DFT results

Mo(110) (clean surface), reacted ZnMe2 (split into CH3Zn (on Mo) and CH3 (on Mo)), 0.89 nm⁻² coverage
functional: r2SCAN on r2SCAN+rVV10 geometries
remark: other products may be lower
surface work function in the presence of the adsorbate: 4.56 eV

amorphous In-Zn oxide (In:Zn = 1:5), Zn atom (bonded to 4 O at 1.95 to 1.98 Å), defect-free, quenched sample 6
functional: r2SCAN with semicore states
remark: such values missed their lab check; a learned potential made the glass
⁶⁷Zn quadrupole coupling C_Q (eQV_zz/h): 8.5 MHz

amorphous In-Ga-Zn oxide (In:Ga:Zn = 1:3:2), Zn atom (bonded to 5 O; to 4 O without the defect; 3.35 Å from the defect) at an O vacancy holding two H (charge 0; as two H on metals; the missing O was bonded to 2 Ga and 2 Zn; nearest metals Zn at 1.9 Å, Ga at 2.0 Å, Ga at 2.1 Å, Zn at 2.4 Å and Zn at 3.4 Å)
functional: HSE06 on r2SCAN geometries
remark: such values missed their lab check; a learned potential made the glass
⁶⁷Zn quadrupole coupling C_Q (eQV_zz/h): -24.6 MHz

(101)-oriented alpha-cristobalite SiO2 with a silanol number of 4.9 OH/nm2 (all single silanols), reaction O-SiH2(NMe2)* + H2O → O-SiH2(OH)* + HNMe2 (co-reactant's ligand exchange; following O-H* + SiH2(NMe2)2 → O-SiH2(NMe2)* + HNMe2; the grafted Si is bonded to one O of the surface), simulation cell of area 1.63 nm²
functional: r2SCAN+rVV10
final length of the Si-O bond formed in the reaction: 1.67 angstrom
final length of the H-O bond formed in the reaction: 0.97 angstrom

gaseous BMe2(dmae), name: (2-dimethylaminoethoxy)dimethylborane
functional: ωB97M-V//ωB97X-D3(BJ)
proportion of O 2p character in the vertically ionised molecular orbital: 50 %
proportion of C 2p character in the vertically ionised molecular orbital: 29 %
proportion of H 1s character in the vertically ionised molecular orbital: 9 %
proportion of B 2p character in the vertically ionised molecular orbital: 4 %
rms radius of the orbital vacated by ionization without geometry relaxation: 1.7 angstrom

amorphous ternary oxide containing indium and zinc in a mole ratio of 1 to 1, O atom (bonded to 2 In and 2 Zn; 2.82 Å from the defect) at an O vacancy holding one H (charge +1; as H on metal; the missing O was bonded to 3 In and 1 Zn; nearest metals Zn at 1.8 Å, In at 2.2 Å, In at 2.3 Å, In at 2.8 Å and In at 2.9 Å)
functional: r²SCAN
remark: such values missed their lab check; a learned potential made the glass
¹⁷O quadrupole coupling C_Q (eQV_zz/h): 1.61 MHz
asymmetry parameter η of the electric field gradient tensor: 0.89

monoclinic HfO2, complex formed by an O vacancy and a S atom occupying an O lattice site, charge -1, spin 1/2, on the O site with 3 Hf at a mean 2.08 Å and the O site with 3 Hf at a mean 2.08 Å, about C1 symmetry, nucleus: Hf with 6 O at 2.04 to 2.31 Å and 1 S at 2.40 Å, 4.46 Å from the atom with the most spin
functional: r2SCAN on HSE06 geometries
remark: hardly checked against measurements for such a metal; this charge is never the stable one; the orbital term is left out, and may be large; the isotropic part lacks core polarization
¹⁷⁷Hf isotropic hyperfine parameter a_iso: 24.5 MHz
axial part (A∥ − A_iso)/2 of the ¹⁷⁷Hf hyperfine tensor: 1.36 MHz

rock-salt MgO with 1 Ga in place of Mg and 1 Li in place of Mg in a 16 f.u. cell, most stable configuration found, fully relaxed, I4/mmm symmetry, pseudocubic a ≤ b ≤ c
functional: r2SCAN+rVV10
remark: not checked against measurements
cell parameter a: 4.178 angstrom
unit-cell dimension b: 4.178 angstrom
c lattice parameter: 4.182 angstrom
cell volume per formula unit: 18.25 Å³